[PBEsol+DMFT] Nb₂S₅ [No. 15]: maximum dynamically screened moment of a d shell in the paramagnetic state = 0.068 Bohr magnetons, instantaneous d-shell moment (maximum over sites) = 1.636 Bohr magnetons
[PBEsol+DMFT] ZrNi₆Si₄ [No. 187]: maximum dynamically screened moment of a d shell in the paramagnetic state = 0.066 Bohr magnetons, instantaneous d-shell moment (maximum over sites) = 0.979 Bohr magnetons, mass enhancement m*/m = 1.175
[PBEsol+DMFT] NiTe [R-3m], +1% uniaxial strain along [1-100]: maximum dynamically screened moment of a d shell in the paramagnetic state = 0.069 Bohr magnetons, instantaneous d-shell moment (maximum over sites) = 1.008 Bohr magnetons, mass enhancement m*/m = 1.324
[PBEsol+DMFT] MnPt7 [Fm-3m] (remark: not the ground state): maximum dynamically screened moment of a d shell in the paramagnetic state = 4.176 Bohr magnetons, instantaneous d-shell moment (maximum over sites) = 4.253 Bohr magnetons
[PBEsol+DMFT] L12 Pd₃Au [No. 221]: maximum dynamically screened moment of a d shell in the paramagnetic state = 0.109 Bohr magnetons, instantaneous d-shell moment (maximum over sites) = 0.698 Bohr magnetons, mass enhancement m*/m = 1.206
[PBEsol+DMFT] L12 TiIr3 [Pm-3m], at 10 GPa: maximum dynamically screened moment of a d shell in the paramagnetic state = 0.032 Bohr magnetons, instantaneous d-shell moment (maximum over sites) = 1.568 Bohr magnetons, mass enhancement m*/m = 1.014
[PBEsol+DMFT] MoAlOCl₄ [No. 12]: maximum dynamically screened moment of a d shell in the paramagnetic state = 0.592 Bohr magnetons, instantaneous d-shell moment (maximum over sites) = 1.756 Bohr magnetons, mass enhancement m*/m = 1.623
[PBEsol+DMFT] CrPd2 [Fmmm]: maximum dynamically screened moment of a d shell in the paramagnetic state = 4.062 Bohr magnetons, instantaneous d-shell moment (maximum over sites) = 4.194 Bohr magnetons
[PBEsol+DMFT] ScRuCoP₂ [No. 119]: maximum dynamically screened moment of a d shell in the paramagnetic state = 0.105 Bohr magnetons, instantaneous d-shell moment (maximum over sites) = 1.416 Bohr magnetons, mass enhancement m*/m = 1.148
[PBEsol+DMFT] NiSnF₆ [No. 148], [0001] axis strained uniaxially by -1%: maximum dynamically screened moment of a d shell in the paramagnetic state = 1.930 Bohr magnetons, instantaneous d-shell moment (maximum over sites) = 1.948 Bohr magnetons
[PBEsol+DMFT] Ti₂Ge [No. 140], cell parameters taken from Hf₂Ge: maximum dynamically screened moment of a d shell in the paramagnetic state = 0.148 Bohr magnetons, instantaneous d-shell moment (maximum over sites) = 1.676 Bohr magnetons, mass enhancement m*/m = 1.252
[PBEsol+DMFT] Ba₂LaRuO₆ [No. 148], +2% uniaxial deformation along [0001], cell otherwise fixed (remark: not the ground state): maximum dynamically screened moment of a d shell in the paramagnetic state = 2.399 Bohr magnetons, instantaneous d-shell moment (maximum over sites) = 2.709 Bohr magnetons
[PBEsol+DMFT] RuPdAs [F-43m]: maximum dynamically screened moment of a d shell in the paramagnetic state = 0.129 Bohr magnetons, instantaneous d-shell moment (maximum over sites) = 1.509 Bohr magnetons, mass enhancement m*/m = 1.183
[PBEsol+DMFT] Sc₃VO₄Cl₄ [No. 42]: maximum dynamically screened moment of a d shell in the paramagnetic state = 1.968 Bohr magnetons, instantaneous d-shell moment (maximum over sites) = 2.167 Bohr magnetons
[PBEsol+DMFT] BaFeO3 [Pm-3m], -2.25% biaxial strain in the (001) plane, other dimensions held: maximum dynamically screened moment of a d shell in the paramagnetic state = 3.679 Bohr magnetons, instantaneous d-shell moment (maximum over sites) = 3.851 Bohr magnetons
[PBEsol+DMFT] VAu [No. 51]: maximum dynamically screened moment of a d shell in the paramagnetic state = 0.806 Bohr magnetons, instantaneous d-shell moment (maximum over sites) = 2.130 Bohr magnetons, mass enhancement m*/m = 1.774
[PBEsol+DMFT] InHf₂Ti [No. 123]: maximum dynamically screened moment of a d shell in the paramagnetic state = 0.134 Bohr magnetons, instantaneous d-shell moment (maximum over sites) = 1.622 Bohr magnetons, mass enhancement m*/m = 1.059
[PBEsol+DMFT] Ni₂CuSn [No. 139]: maximum dynamically screened moment of a d shell in the paramagnetic state = 0.068 Bohr magnetons, instantaneous d-shell moment (maximum over sites) = 0.949 Bohr magnetons, mass enhancement m*/m = 1.338
[PBEsol+DMFT] corundum-type divanadium trioxide [No. 167]: maximum dynamically screened moment of a d shell in the paramagnetic state = 1.612 Bohr magnetons, instantaneous d-shell moment (maximum over sites) = 2.056 Bohr magnetons, mass enhancement m*/m = 4.776
[PBEsol+DMFT] V₂CSe₂ [No. 166]: maximum dynamically screened moment of a d shell in the paramagnetic state = 0.101 Bohr magnetons, instantaneous d-shell moment (maximum over sites) = 1.768 Bohr magnetons, mass enhancement m*/m = 1.182
[PBEsol+DMFT] ScPd₂ZnGa₂ [No. 164]: maximum dynamically screened moment of a d shell in the paramagnetic state = 0.013 Bohr magnetons, instantaneous d-shell moment (maximum over sites) = 0.719 Bohr magnetons, mass enhancement m*/m = 1.008
[PBEsol+DMFT] Na₂CoSnO₄ [No. 10]: maximum dynamically screened moment of a d shell in the paramagnetic state = 2.882 Bohr magnetons, instantaneous d-shell moment (maximum over sites) = 2.904 Bohr magnetons
[PBEsol+DMFT] Zr2TaRh [P4/mmm]: maximum dynamically screened moment of a d shell in the paramagnetic state = 0.029 Bohr magnetons, instantaneous d-shell moment (maximum over sites) = 1.219 Bohr magnetons, mass enhancement m*/m = 1.019
[PBEsol+DMFT] Ba2Rh2Zn [R-3m]: maximum dynamically screened moment of a d shell in the paramagnetic state = 0.067 Bohr magnetons, instantaneous d-shell moment (maximum over sites) = 1.055 Bohr magnetons, mass enhancement m*/m = 1.092